DFT results

crystal & symmetry & system & method & remark & E_f [eV/atom] \\
\hline
La6InSn2 & P-62m & - & SG4 & doubtful: it includes the strain energy of another functional's geometry & -0.5 \\
Hf3TaSe8 & P2/m, No. 10 & two-dimensional crystal, 1L nanosheet & rVV10 & - & -1.0 \\